With rev-vdW-DF2, we obtain for MoF$_6$* dissociation to MoF$_5$* + F* on CO/Mo(110) with 10.7 CO species/nm² (supercell area of 1.12 nm²) a Mo-F distance in the transition state (breaking bond) of 2.47 Å, a magnitude of the transition state's imaginary frequency (rigid slab) of 97 cm-1, a net Bader charge on the adsorbate in the transition state of -0.95 e and a zero-point correction to the forward barrier of 0.00 eV. With rev-vdW-DF2, we obtain for the surface reaction MoF$_5$* + SiCl$_3$* → MoF$_4$* + SiCl$_3$F* on an Mo/Si-terminated (110) slab of tetragonal MoSi$_2$ a Mo-F distance in the transition state (breaking bond) of 3.02 Å, a F-Si distance in the transition state (forming bond) of 3.64 Å, a magnitude of the transition state's imaginary frequency (rigid slab) of 88 cm-1, a net Bader charge on the adsorbate in the transition state of -1.97 e and a zero-point correction to the forward barrier of -0.02 eV.